Crystal  Case  Method  Remark  Result
lone manganese atom on a free-standing one-layer 1T-TiS₂ membrane with one missing S atom in the top face  -  RPBE on r2SCAN+rVV10 geometries  the same calculation in r2SCAN+rVV10 missed its lab check; a site away from the opening is lower  E_bind at the most favourable binding site, free-atom reference, positive when bound 2.85 eV; ΔE_min (ref. adatom on pristine sheet) 0.17 eV
Si (elemental silicon)  O–F defect pair (Oᵢ–Fᵢ), ground-state structure at each charge state q  DFT-HSE06  -  thermodynamic transition level ε(+1/-1) relative to the valence band maximum at a hydrostatic volumetric strain of -1.5% 0.703 eV; thermodynamic transition level ε(+1/-1) relative to the valence band maximum at a hydrostatic volumetric strain of +1.5% 0.770 eV; (+1/-1) transition level above the valence band maximum under -2% biaxial (001) in-plane strain, for the lowest-energy orientation 0.595 eV; (+1/-1) transition level above the valence band maximum under +2% biaxial (001) in-plane strain, for the lowest-energy orientation 0.632 eV; (+1/-1) charge transition level above the VBM at -1% strain under uniaxial stress along [110], most favorable defect orientation 0.657 eV; (+1/-1) charge transition level above the VBM at +1% strain under uniaxial stress along [110], most favorable defect orientation 0.714 eV
aqueous [TiO(C2H4O2)(H2O)4]²⁺  distorted octahedral, singlet, ligand bound by 1 carboxyl O, protonated at carboxyl O; ligand, in any protonation state: acetate  ωB97M-V/SMD//B3LYP-D4 with no outer waters  -  Wiberg bond index between Ti and the carboxyl O of the ligand 0.15; Ti–O(oxo) Wiberg bond order 2.12; lowest Wiberg index between titanium and an aqua ligand 0.34; largest Ti–water Wiberg bond order 0.43
a-SiO₂ with a surface OH coverage of 4.1 per nm²  reaction [C2H3O2]* + AlMe2(OiPr) → Me* + [C2H3O2]AlMe(OiPr) (AlMe2(OiPr) = isopropoxodimethylaluminium) at a full inhibitor layer of acetic acid (bound by AcOH + OH* → C2H3O2* + H2O; 3.4 per nm²), 1.45 nm² of surface per supercell  rev-vdW-DF2//r2SCAN+rVV10  not checked against measurements; one patch of a glass that a learned potential made; the slab has a lower form  E(adsorbed products) − E(separated reactants) -1.82 eV; ΔEr for non-interacting reactants going to non-interacting products -1.04 eV